DFT results

We ran r2SCAN on Cu₆Te₃Se (R3, rhombohedral) and found that its electronic density of states near the Fermi level (within about 0.2 eV) is 0.719 states/eV per atom.